Computed values

rev-vdW-DF2 predicts that Ir(acac)(CO)2 adsorbed on Ir(211) precovered with 6.6 CH3 per nm² (1.82 nm² cell, acac: acetylacetonate) has a d_max(Ir-C) within the adsorbate of 2.04 Å.